{"formula": "NiCuSi4", "sg": "P4/mmm", "case": "under an applied pressure of 6 GPa", "xc": "MACE-MPA-0 (machine-learned potential)", "V/N [A^3/atom]": 13.6}